Calculated properties

formula & symmetry & system & method & remark & result \\
\hline
tungsten & Im$\bar{3}$m & ordered Nb-for-W substitution (1 per 16 W sites), neutral W15Nb cell of symmetry Pm-3m, in tension along [100], other stresses relaxed & r2SCAN meta-GGA & - & strain perpendicular to both the pulling direction and [010] at 1% axial extension -0.3 %; strain perpendicular to both the pulling direction and [010] at 2.5% axial extension -0.6 %; strain perpendicular to both the pulling direction and [010] at 5% axial extension -1.3 %; strain perpendicular to both the pulling direction and [010] at 7.5% axial extension -2.0 %; strain perpendicular to both the pulling direction and [010] at 10% axial extension -2.7 %; strain perpendicular to both the pulling direction and [010] at 12.5% axial extension -3.5 % \\
KTaO3 & Pm-3m & cubic perovskite structure, in tension along [111], other stresses relaxed & r2SCAN meta-GGA & run without spin, though a magnetic state lies lower at the highest stress; past the first instability in r2SCAN & lateral strain in the [1$\bar{1}$0] direction at 45% elongation -6.4 %; lateral strain in the [1$\bar{1}$0] direction at 47.5% elongation -6.5 %; lateral strain in the [1$\bar{1}$0] direction at 50% elongation -6.7 %; lateral strain in the [1$\bar{1}$0] direction at 52.5% elongation -6.8 %; lateral strain in the [1$\bar{1}$0] direction at 55% elongation -6.9 %; lateral strain in the [1$\bar{1}$0] direction at 57.5% elongation -7.2 % \\